DFT results

formula & space group & functional & nearest-neighbour V–Mn distance [Å] & V–V nearest-neighbor distance [Å] \\
\hline
V8Mn & I4/mmm & r2SCAN & 2.52 & 2.56 \\